Q: What does B2GP-PLYP-D3(BJ)//ωB97X-D3(BJ) give for the gas-phase ion-pair formation e⁻ + AlH2(NMe3) → AlH(NMe3)⁺ + H⁻ + e⁻ (remark: not checked against measurements)?
A: The thermochemical threshold energy at 0 K is 8.09 eV.

Task: estimate the RPBE ΔSCF on r2SCAN+rVV10 geometries result for a surface Ti atom (bonded to 3 O, and to 2 F and N of the adsorbate; 0.9 Å above the adsorbate-free surface's top heavy atom) beside reacted NF3 (split into F2N (on Ti) and F (on Ti)) on TiN(111), with a full layer of O in the places of the next N, and H on one O in three (coverage 1.08 per nm²) (remark: its lab check passed, but had no case like this; an idealized termination; other products may be lower).
Answer: core-level Ti 2p3/2 binding-energy shift (relative to the substrate's own line) 1.30 eV

Q: What does HSE06 ΔSCF on r2SCAN+rVV10 geometries give for a surface Ga atom (bonded to 4 N, and to Hf of the adsorbate; 1.2 Å below the adsorbate-free surface's top heavy atom) beside the adsorbed product of the step HfCl4 → HfCl3* + Cl* on bare, unpassivated (10-10) GaN (adsorbate coverage of 1.01 per nm²) (remark: its lab check passed, but had no case like this; the product may have lower forms)?
A: The core-level Ga 2p3/2 binding-energy shift (relative to the substrate's own line) is 0.53 eV.

Task: estimate the r2SCAN result for tantalum incorporated on the hafnium sublattice (Ta_Hf) in HfZrO4 (HZO) (space group Cmmm) (remark: the spin is unsure).
Answer: unpaired electrons (charge +1) 0.0, unpaired electrons (charge 0) 1, unpaired electrons (charge -2) 1, unpaired electrons (charge -3) 0.0, local moment on the Ta atom (charge 0, in its PAW sphere) 0.68 μB and local moment on the Ta atom (charge -2, in its PAW sphere) 0.58 μB

Q: What does RPBE on r2SCAN geometries give for Mg at an Ti site in a-Ti42C17N41 (site average) (remark: not checked against measurements; a learned potential made the glass; some hops differ from the host atom's; sites were chosen for an easy hop of the host's atom)?
A: The binding energy to a neighbouring Ti vacancy (positive if they attract) is 0.22 eV and the activation energy of the vacancy hop relative to Ti's own (barrier difference less binding) is -1.12 eV.

Task: estimate the HSE06 result for interstitial Si in HfO2 (space group Pca21) (remark: a lower state may be missing; the guest may have taken a host atom's site; this method missed its lab check).
Answer: lowest stable charge -4 e

Q: What does LAK ΔSCF on r2SCAN geometries give for an O atom (neighbours Ga at 1.88 Å (which has 4 O), Ga at 1.98 Å (4 O), Zn at 2.03 Å (4 O); 2.73 Å from the defect) at interstitial H (charge -1; as H on metal; nearest metals Ga at 1.6 Å, Zn at 2.0 Å, Ga at 2.6 Å, Ga at 2.9 Å and Ga at 3.0 Å) in amorphous In-Ga-Zn oxide (In:Ga:Zn = 1:3:2) (remark: not checked against measurements; a learned potential made the glass; usually not the lowest form at this charge; without the cell's charged background, about 0.2 eV higher per unit of positive charge)?
A: The core-level O 1s binding-energy shift (relative to its element's mean in the defect-free film) is -0.05 eV.

Q: What does rev-vdW-DF2 give for the conversion of adsorbed Rh(C2H5)(CO)2 and adsorbed hydrogen into adsorbed Rh(CO)2 and adsorbed C2H6 on Rh(111) (remark: this method puts whole depositions too far uphill)?
A: The reaction energy (each species adsorbed separately) is 0.14 eV.

Q: What does CCSD(T)//ωB97X-D3(BJ) give for the gas-phase dissociative ionization e⁻ + AlMe(OSiMe3) → Al(OSiMe3)⁺ + CH3 + 2 e⁻ (remark: not checked against measurements)?
A: The thermochemical threshold energy at 0 K is 9.93 eV.

Q: What does scalar-relativistic ωB97M-V give for an isolated pair of neutral Zn and Nb atoms (lowest electronic state found, relative to the separate atoms) (remark: not checked against measurements)?
A: The interaction energy (1.3 Å apart) is 36.40 eV, the interaction energy (1.4 Å apart) is 24.36 eV, the interaction energy (1.5 Å apart) is 16.54 eV, the interaction energy (1.6 Å apart) is 11.16 eV, the interaction energy (1.8 Å apart) is 4.884 eV and the interaction energy (2 Å apart) is 1.893 eV.

Q: What does PBEsol give for polar orthorhombic (Pca21) ZrO2 with Ti on 6.25% of the cation sites ((111) film at -2% biaxial strain, one quasi-random Zr30Ti2O64 cell, uniform polarization reversal with the polar and spacer layers swapping roles) (remark: the same calculation in r2SCAN+rVV10 missed its lab check; real films switch at far lower fields)?
A: The intrinsic coercive field from the path's steepest slope (forward) is 8.3 MV/cm and the intrinsic coercive field from the path's steepest slope (backward) is 8.3 MV/cm.

Task: estimate the r2SCAN result for diffusion of carbon-site boron via carbon vacancies in 4H-silicon carbide (space group P63mc) (path: the lowest for long-range travel within one plane, charge +1) (remark: not checked against measurements).
Answer: migration barrier 5.37 eV

Task: estimate the r2SCAN-D4//PBE0-D3(BJ) result for the gas-phase reaction Y(OiPr)3 → Y(OH)(OiPr)2 + propene (remark: not checked against measurements).
Answer: activation enthalpy at 298 K (one step) 262.3 kJ/mol

Q: What does PBEsol give for the band of the Ge-H stretch of GeH bonded to three Ge (2 modes per cell) at the reacting site after the step GeH4(g) → GeH3* + H* (at two bonded surface atoms (bare Ge and bare Ge)) on Ge(110) with adsorbed H covering the rest of the surface (cell area 1.4 nm²) (remark: the product may have lower forms)?
A: The mean length of the stretching bonds is 1.553 Å.

Q: What does r2SCAN give for an O atom (bonded to 4 In; to 3 In without the defect; 3.06 Å from the defect) at interstitial H (charge -1; as H on metal; nearest metals In at 1.8 Å, In at 2.0 Å, Ga at 3.2 Å, In at 3.3 Å and Zn at 3.5 Å) in In-Ga-Zn oxide (amorphous, 10:1:1 metal atomic ratio) (remark: not checked against measurements; a learned potential made the glass; usually not the lowest form at this charge; without the cell's charged background, about 0.2 eV higher per unit of positive charge; with the core hole its sign may differ)?
A: The initial-state O 1s binding-energy shift (relative to its element's mean in the defect-free film) is -0.19 eV and the initial-state O 1s binding-energy shift (relative to the same atom without the defect) is -0.15 eV.

Q: What does PBEsol give for interfacial In in the Cu(111)/N-TaN(0001) coincidence interface (N-terminated TaN, WC structure type) (Γ = 1/0.66 atoms/nm², 4:3 interface supercell, twisted by 30°, TaN lattice strained -0.6% and -0.6%) (remark: the same calculation in r2SCAN missed its lab check; an idealized interface, with no sites tried inside the TaN; the fracture surfaces are metastable)?
A: The Rice-Wang change in the work of separation per solute atom (negative if embrittling) (solute on the Cu fracture surface) is -1.19 eV.

Task: estimate the optB88-vdW//rev-vdW-DF2 result for CH3CCHCCH3 adsorbed on the Al/Sc-terminated Al3Sc(111) surface (remark: the same calculation in rev-vdW-DF2 missed its lab check).
Answer: formation energy (against CH4(g) and H2(g)) 3.86 eV

Task: estimate the CCSD(T)//PBE0-D3(BJ) result for the gas-phase reaction Ru(EtCp)2 → Ru(EtCp) + EtCp (remark: not checked against measurements).
Answer: bond dissociation enthalpy at 298 K 611.0 kJ/mol

Q: What does transition-state theory on rev-vdW-DF2//r2SCAN+rVV10 give for the reaction RuO4 → RuO3* + O* at a full inhibitor layer of pivalic acid (bound by tBuCOOH → C5H9O2* + ½ H2; 3.4 per nm²), less one molecule per cell, on bare (111) face of copper (cell footprint 1.48 nm², gas pressure set to 10 Pa) (remark: not checked against measurements; the inhibitors move aside, over an unknown barrier; the product can fall back, so it assumes a further step that takes 1 s; with estimated vibrations)?
A: The log10 of the net rate per site in s⁻¹, ignoring competing reactions (150 °C) is -8.3, the log10 of the net rate per site in s⁻¹, ignoring competing reactions (250 °C) is -6.6 and the log10 of the net rate per site in s⁻¹, ignoring competing reactions (350 °C) is -5.4.

Q: What does a mean-field microkinetic model on optB88-vdW//rev-vdW-DF2 (worse than guessing on published processes) give for thermal ALD of MoSi2 on Si-terminated tetragonal MoSi2(112) from Mo(N(CH3)2)4, then SiHCl3, then H2 (doses: 10 Pa for 2 s then 100 Pa for 10 s then 100 Pa for 10 s, with 5 s purges) (remark: this model missed its lab check; growth from the precursor alone may be false; the model has no sink for the precursor's carbon, so any that stays limits growth; unlimited, CVD-like growth from an endless supply of gas, off the film's composition, with solid Mo2C favoured)?
A: The net Mo growth per cycle (200 °C) is 1.4 atoms/nm², the net Si growth per cycle (200 °C) is 0.00 atoms/nm², the net Mo growth per cycle (300 °C) is 75 atoms/nm², the net Si growth per cycle (300 °C) is 0.0096 atoms/nm², the net Mo growth per cycle (400 °C) is 1800 atoms/nm² and the net Si growth per cycle (400 °C) is 0.48 atoms/nm².

Q: What does rev-vdW-DF2 on r2SCAN+rVV10 geometries give for the reaction Si-CH3 + H2S → Si-SH + CH4 of one molecule with one Si-CH3 bond in organosilicate glass (SiCOH) with two methyl groups to three Si (modelled as Si27C18O45H54) (at one 1.84 Å bond picked for a low product, with the attacked Si bonded to 3 O and 1 C, and the leaving C to 3 H and 1 Si at angles of 110°, 111° and 111° to the bond) (remark: not checked against measurements; the glass is a bond-switching model)?
A: The energy of the molecule beside the bond before it reacts (relative to the free gas and the empty glass) is -0.33 eV.

Task: estimate the LC-ωPBE-D3(BJ)/SMD//B3LYP-D4 result for the aqueous oxidation of the Si-Ge bond of SiH(GeH3)F-GeH3 (a cluster model of SiGe) by peracetic acid (3 further explicit waters, etchant at 1 mol/L, multistep oxidation) (remark: this method missed its lab check; the change with temperature is unreliable; ωB97M-V's barriers for Ge and SiGe are far above those from measured etch rates).
Answer: log10 of the Eyring rate per bond in s⁻¹ (80 °C, 1 mol/L of etchant) -2.7

Task: estimate the HSE06 result for phosphorus incorporated on the selenium sublattice (P_Se) in 2H-tungsten diselenide (remark: may be too deep; not checked against measurements).
Answer: transition level above valence band (0/-1) 0.22 eV and transition level below conduction band (0/-1) 1.29 eV

Task: estimate the rev-vdW-DF2 result for c-CH(CH2CH3)CH2CH2CH2CH2CH2/Ru(10-15) (remark: this method missed its lab check).
Answer: adsorption energy (negative if bound) -1.14 eV and formation energy (against CH4(g) and H2(g)) 3.86 eV